Zr3NbMo2N6 in Cm; r²SCAN; density of states within about 0.4 eV of the Fermi energy: 0.231 states/eV per atom
K3W4O12 in Im-3m, at a pressure of 16 GPa; GGA-PBEsol (remark: doubtful); density of states within about 0.4 eV of the Fermi energy: 0.159 states/eV per atom